formula & symmetry & system & theory & remark & result & observed \\
\hline
Sr$_{16}$Y$_7$Bi$_8$MnO$_{48}$ & P-1 & - & r2SCANh & the magnetic order is undecided & largest atomic moment 3.40 μB; magnetisation 0.04 T & - \\
ZrTaN & P4/nmm & - & r2SCAN+rVV10 & - & bulk modulus 230 GPa & - \\
Ba$_9$Sc$_2$Si$_6$O$_{24}$ & R-3 & - & r²SCAN & - & density 5.03 g/cm³; energy above competing phases -4 meV/atom; cohesive energy 6.32 eV/atom & - \\
cubic TiAl$_3$ & - & - & PBEsol & - & density 3.47 g/cm³; energy above competing phases 35 meV/atom; states at Fermi level 0.59 per eV per atom & TiAl3 (I4/mmm): density = 3.4 g/cm³ \\
BaSrFe$_4$O$_8$ & P-31m & (10-12)-oriented surface & r2SCAN+U & - & surface energy 1.08 J/m2 & - \\
Ca$_{16}$Bi$_{31}$AsO$_{64}$ & Cm & - & r2SCAN+rVV10 & - & net magnetic moment 0.00 μB/atom & - \\
Zn$_2$VO$_4$ & P4$_1$22 & - & r²SCAN & the magnetic order is undecided & net magnetic moment 0.14 μB/atom & - \\
Mn$_3$Pd$_7$ & Cmmm & - & r²SCAN & - & bulk modulus 156 GPa & - \\
LiTbS$_2$ & R-3m & - & HSE06 & 4f levels left out & computed least direct gap 3.80 eV & - \\
Al$_7$BN$_8$ & Cm & - & the study of doping limits (r2SCAN, against HSE06's band edges) & - & n-type doping limit below the conduction-band bottom 0.97 eV & - \\
Na$_4$Sn$_3$S$_8$ & C2/c & - & HSE06 & - & computed band gap 2.76 eV & - \\
In$_2$S$_3$ & P6$_1$ & - & HSE06 & - & net magnetic moment 0.00 μB/atom & - \\